Calculated properties

Calculations on Mn2CoFe (space group P4/mmm) with DFT-r2SCAN (remark: doubtful) yield an average DOS within approximately ±0.2 eV of the Fermi level of 0.428 states/eV per atom, a mean magnitude of the group velocity on the Fermi surface of 3.235 10⁵ m/s, a spin polarisation of the electronic states near the Fermi level of 69.76 % and a maximum local spin moment of 3.296 μ_B.
With PET-OMAD-S (machine-learned potential), we obtain for ScInN2 (space group C2/m) (-0.8% biaxial strain in the (001) plane) a mean atomic volume of 11.8 Å³ per atom.
With DFT-PBEsol, we obtain for ordered Cd0.25Mg0.75S (space group Amm2) a formation energy from the elements of -1.19 eV per atom.
With PBE+D3(BJ), we obtain for ordered W0.5Mo0.5PI (space group P-6m2) a cell parameter a of 3.327 Å, a c of 12.17 Å, a crystal density of 8.475 g cm⁻³, a mean nearest-neighbour distance of 2.611 Å, a shortest center-to-vertex distance in the Mo coordination polyhedron of 2.426 Å and a maximum distance from Mo to its first-shell neighbors of 2.426 Å.